H-terminated Si(111) except at the reaction site, reaction Si2H6(g) → SiH3* + SiH3* (dissociative adsorption) at two neighbouring top atoms (bare Si and bare Si), 1.15 nm² cell | transition-state theory on HSE06-D3(BJ)//r²SCAN+rVV10 (remark: r2SCAN+rVV10 missed its lab check on barriers) | log10 of the rate of crossing the barrier in s⁻¹ (from the gas at 1 Torr, per free site, 400 °C) 1.5 | log10 of the rate of crossing the barrier in s⁻¹ (from the gas at 1 Torr, per free site, 600 °C) 1.8 | log10 of the rate of crossing the barrier in s⁻¹ (from the gas at 1 Torr, per free site, 800 °C) 2.1 | log10 of the rate of crossing the barrier in s⁻¹ (from the gas at 1 Torr, per free site, 1000 °C) 2.3 | log10 of the rate constant of crossing the barrier in s⁻¹ (from the adsorbed state, 400 °C) 7.5 | log10 of the rate constant of crossing the barrier in s⁻¹ (from the adsorbed state, 600 °C) 8.5